DFT results

Zr2SiPb (space group Pmn2_1) by PET-MAD-S 1.6 (machine-learned potential) (remark: without LO-TO splitting) -> top zone-centre optical mode 344 1/cm